Simulation summary

Formula, Space group, Functional, Remark, Direct optical absorption onset E_onset at 1 μm⁻¹ [eV], Computed absorption threshold measured from the band-gap energy [eV], Direct optical absorption onset E_onset at 10 μm⁻¹ [eV], Coefficient of direct absorption for 589 nm light [per μm], Ideal solar cell efficiency for a 0.5 μm thick absorber with direct absorption only [%]
SmCsS2, "P63/mmc, No. 194", r2SCAN+rVV10 shifted to the HSE06 gap, 4f levels left out, 3.57, 0.52, 3.76, 0.00, 0.8
AgBO2, Cc, r2SCAN shifted to the HSE06 gap, -, 4.52, 1.75, 5.37, 0.00, 1.8
CaMg2TeO6, R3, r2SCAN shifted to the HSE06 gap, -, 5.30, 0.31, 5.79, 0.00, 0.0
ordered Cs0.5K0.5SH, "Pm, No. 6", r2SCAN+rVV10 shifted to the HSE06 gap, -, 4.26, 0.05, 5.06, 0.00, 0.0
PbV(OH)2F3, P-1, r2SCAN+U+rVV10 shifted to the HSE06 gap, -, 4.75, 1.33, 5.54, 0.00, 0.4
barium tartrate (C4H4BaO6), "P21/c, No. 14", r2SCAN+rVV10 shifted to the HSE06 gap, -, 6.51, 0.15, 7.23, 0.00, 0.0
C5H18CeClO10, "P-1, No. 2", r2SCAN+rVV10 shifted to the HSE06 gap, -, 4.47, 0.00, 9.07, 0.00, 0.0
Al4Bi2BaO12, "I4/m, No. 87", r2SCAN shifted to the HSE06 gap, -, 3.77, 0.43, 4.16, 0.00, 0.4
MnLa2O2Se2, "P-4m2, No. 115", r2SCAN shifted to the HSE06 gap, -, 3.40, 0.12, 3.59, 0.00, 1.8
SmBr2F, "R3m, No. 160", r2SCAN+rVV10 shifted to the HSE06 gap, 4f levels left out, 5.12, 0.30, 6.17, 0.00, 0.0
C5H9CuNO5, P-1, r2SCAN+rVV10 shifted to the HSE06 gap, -, 4.16, 0.51, 4.20, 0.00, 0.1
C11H14N2O3, "P1, No. 1", r2SCAN+rVV10 shifted to the HSE06 gap, -, 3.45, 0.02, 3.47, 0.00, 1.5
CaBiO4CF, "Pcca, No. 54", r2SCAN shifted to the HSE06 gap, -, 5.15, 1.11, 5.54, 0.00, 0.0
LiVF6, C2/m, r2SCAN shifted to the HSE06 gap, -, 5.02, 0.13, 5.31, 0.00, 0.0
GdYScSbO7, Imma, r2SCAN shifted to the HSE06 gap, -, 5.15, 0.39, 6.00, 0.00, 0.0
LaRhF6, R-3, r2SCAN shifted to the HSE06 gap, -, 4.60, 0.11, 6.52, 0.00, 0.0
ordered Hf0.875Zr0.125O2, "P1, No. 1", r2SCAN shifted to the HSE06 gap, -, 6.21, 0.30, 6.50, 0.00, 0.0
Sr2IF3, "C2/m, No. 12", r2SCAN shifted to the HSE06 gap + SOC, -, 5.08, 0.11, 5.69, 0.00, 0.0
Ba2CuAs2O8, "C2/m, No. 12", r2SCAN shifted to the HSE06 gap, -, 4.27, 0.08, 4.27, 0.00, 0.0
C2H18N8O8P2, "P-1, No. 2", r2SCAN+rVV10 shifted to the HSE06 gap, -, 7.10, 0.37, 7.30, 0.00, 0.0
BaFePO4F2, "P21/c, No. 14", r2SCAN+U shifted to the HSE06 gap, -, 3.75, 0.08, 4.13, 0.00, 0.4
ordered Rb2AuI0.5Cl0.5, "P2/m, No. 10", r2SCAN+rVV10 shifted to the HSE06 gap, -, 3.40, 0.12, 3.61, 0.00, 1.8
C9H19ClN2O2S2Si, "Pc, No. 7", r2SCAN+rVV10 shifted to the HSE06 gap, -, 4.95, 0.13, 5.59, 0.00, 0.0
Rb7NaZn2O6, P-1, r2SCAN shifted to the HSE06 gap, -, 3.12, 0.06, 4.53, 0.00, 3.2